Crystal; Case; Theory; Remark; Result
S on the Cu site at the (101)[010] symmetric tilt grain boundary in θ-CuAl₂; 1 solute atom per 0.92 nm²; DFT-PBEsol; "not checked against measurements; a lower structure of the clean boundary exists; the solute relaxes over 1 Å off that site"; segregation energy from its most stable form, off the lattice sites beside an empty Cu site, in bulk CuAl2 (negative if bound) (most stable site) -0.61 eV
Cl_Cu at the Al-terminated θ-CuAl₂(001)/N-terminated WC-type TaN(0001) coincidence interface; substitutional solute on the Cu sublattice at 2.1 Å from the interfacial plane, 1.08 nm² per solute, 3:15 supercell matching, rotation 15°, in-plane strain in TaN of 0.1% and -3.7%; DFT-r2SCAN; "not checked against measurements; an idealized interface, with no sites tried inside the TaN"; segregation energy from its most stable form, off the lattice sites beside an empty Cu site, in bulk CuAl2 (negative if bound) -1.71 eV